Simulation summary

Compound & Symmetry & Theory & Result \\
\hline
AgBiMo2O8 & I-4, #82 & DFT (r2SCAN) & electron density-of-states effective mass 6.1 m₀; NC (300 K) 3.8e+20 cm^-3; energy distance from the lowest conduction band to the next 0.50 eV; hole effective mass mp* 10 m₀; mh* (DOS) 18 m₀; effective density of states for holes at T = 300 K 2e+21 cm^-3 \\
Ba2LaB18 & P4/mmm, #123 & DFT (r2SCAN) & main component Vzz of the EFG tensor at Ba 0.05 ×10²¹ V/m²; η of the EFG at Ba 0.00; magnitude of e²qQ/h at the Ba site 0.291 MHz; maximum barium nuclear quadrupole resonance (NQR) frequency 0.145 MHz \\